First-principles data

According to GGA-PBEsol, Tl3TeBr (space group C2/m, No. 12) ((100) plane strained biaxially by -1.5%) has an E(ε) − E(0) of 1.025 meV per atom and a direction-averaged in-plane stress σip (positive for tension) of -0.337 GPa.
At the SevenNet-0 (machine-learned potential) level, LaY4Cu (space group P4/mmm, No. 123) shows a shear modulus (VRH average) of 8.59 GPa, an isotropic Young's modulus in the Voigt–Reuss–Hill (VRH) scheme of 24.12 GPa, a C11 of 60.07 GPa, a C12 of 38.13 GPa, a C13 of 33.78 GPa and a C33 of 51.08 GPa.
At the r²SCAN level, CaNiSi2 (space group C2/m, No. 12) shows an a of 6.678 Å, a b of 3.865 Å, a lattice constant c of 5.832 Å, a mass per unit volume of 3.702 g/cm^3, a mean nearest-neighbour (NN) spacing of 2.497 Å and an average distance from Ca to its 20 nearest neighbors of 3.447 Å.
At the GGA-PBEsol level, TiTa2W5 (space group I4/mmm, No. 139) shows a lowest zone-centre optic mode frequency (negative when imaginary) of 135.3 cm⁻¹, a phonon-limited in-plane resistivity ρab at 300 K of 7.633 micro-ohm cm, a c-axis ρe-ph at 300 K of 7.268 micro-ohm cm, a total EPC strength λ of 0.400 and a conduction-electron mean free path at 300 K of 10.11 nm.
At the DD-r²SCANH level, AuAlS2 (space group P4_2/m, No. 84) shows a calculated electronic band gap of 4.56 eV.
According to HSE06+BSE, ZrSnO4 (space group Cmmm, No. 65) has a 589 nm refractive index with excitonic contributions included of 2.170.
According to EV93, BaHgSe2 (space group Amm2, No. 38) has a conduction-band effective mass of 0.47 mₑ.
At the GGA-PBEsol level, PbSbO2I (space group I4mm, No. 107) shows a lowest zone-centre optic mode frequency (negative when imaginary) of 62.98 cm⁻¹, a κl,avg (300 K) of 2.117 W m⁻¹ K⁻¹, a phonon thermal conductivity perpendicular to the c-axis at 300 K of 2.861 W m⁻¹ K⁻¹, a κL along the c axis at 300 K of 0.629 W m⁻¹ K⁻¹ and an isotopically pure lattice thermal conductivity κ_pure at 300 K, averaged over x, y and z of 2.118 W m⁻¹ K⁻¹.